First-principles data

Y2O2Se (I4/mmm) | DFT-PBEsol | bulk modulus K: 90 GPa
Ba₂BiO₆Ta (Pmm2, orthorhombic), (100) in-plane biaxial strain of +3% | DFT-PBE | V/N: 19 Å^3/atom